Calculations on the gas-phase reaction NbHCl4 → NbCl3 + HCl with transition-state theory on PBE0-D3(BJ)//ωB97M-V (remark: not checked against measurements; the products need a change of spin) yield a log10(k∞/s⁻¹) at 200 °C of -4.9, a log10(k∞/s⁻¹) at 300 °C of -1.6 and a log10(k∞/s⁻¹) at 400 °C of 0.8. With r²SCAN-D4//ωB97X-D3(BJ), we obtain for the gas-phase ion-pair formation e⁻ + Mo(O)Et → MoEt⁺ (rearranged) + O⁻ + e⁻ (remark: not checked against measurements) a thermochemical reaction threshold ΔE(0 K) of 11.44 eV. Calculations on TiAs2 (space group Pnnm) (r2SCAN structure, axes c < a < b) with LAK + Boltzmann transport with a constant mean free path (remark: the same calculation in r2SCAN missed its lab check; so anisotropic that a polycrystal's value can lie far from the mean) yield an ordinary R<sub>H</sub> at 295 K (H ∥ a, low-field limit, negative if electron-like) of -6.58 ×10⁻¹⁰ m³/C, an ordinary Hall coefficient for B ∥ b and ω<sub>cτ</sub> ≪ 1 at 295 K (R<sub>H</sub> < 0 for electrons) of 2.40 ×10⁻¹⁰ m³/C, an initial slope dρ_H/dB of the ordinary Hall resistivity at 295 K for B ∥ c (negative if electron-like) of -44.3 ×10⁻¹⁰ m³/C and a directionally averaged low-field Hall coefficient R<sub>0</sub> at T = 295 K of -16.2 ×10⁻¹⁰ m³/C. Calculations on the gas-phase dissociative electron attachment e⁻ + ZnMe(dmp) → ZnMe + dmp⁻ (dmp: 3-dimethylaminopropyl) with PBE0-D3(BJ)//ωB97X-D3(BJ) (remark: not checked against measurements) yield a thermochemical reaction threshold ΔE(0 K) of 3.29 eV. With r²SCAN, we obtain for F on O's site in amorphous In-Zn oxide (In:Zn = 1:3) (charge +1, as a fluoride ion, with F bonded to Zn at 2.06 Å, In at 2.09 Å, Zn at 2.13 Å) (remark: a learned potential made the glass) a harmonic frequency of the defect's highest localized mode with the host clamped of 419 cm⁻¹ and a Bader charge on that F atom of -0.79 e. Calculations on a shorted capacitor of polar (Pca21) Hf0.5Zr0.5O2 (001) between TiN(110) electrodes (8 cation planes thick, ordered alloy, rock-salt TiN strained to fit the film, abrupt single-domain model, polarization counted from cubic fluorite, at the interface that the polarization points away from) with r²SCAN+rVV10 (remark: not checked against measurements; the film reconstructed here) yield a vertical distance between the outermost film cations and the electrode's surface plane of 2.45 Å, a corrugation of the electrode plane nearest the film of 0.27 Å, a total Bader charge in the interface-side half of the electrode slab of 1.90 e/nm², a Bader atomic charge averaged over the film's outermost O atoms of -1.34 e and a maximum protrusion of film oxygen beyond the film's outermost cations of 1.22 Å. Calculations on an O atom (bonded to 3 In; to 4 In without the defect; 2.81 Å from the defect) at an O vacancy holding two H (charge +2; as one H on metal and a hydroxyl; the missing O was bonded to 4 In; nearest metals In at 2.0 Å, In at 2.3 Å, In at 2.4 Å, In at 3.0 Å and In at 3.7 Å) in amorphous In2O3 with LAK on r²SCAN geometries (remark: such values missed their lab check; a learned potential made the glass) yield a ¹⁷O quadrupolar coupling constant C_Q of -3.12 MHz. With HSE, we obtain for Mg-site Nb in MgO a zero-phonon line energy E<sub>ZPL</sub> for capture of a hole by the defect with charge +1 of 3.62 eV, a reorganisation energy λ for hole capture by a centre of charge +1 of 1.22 eV, an average phonon energy for hole capture in charge state +1 of 80 meV, a Huang–Rhys factor (lower bound) for hole capture in the +1 charge state of 15.3, a classical hole capture barrier (q = +1) of 1.19 eV and a luminescence band maximum for radiative capture of a hole by the defect with charge +1 of 2.40 eV.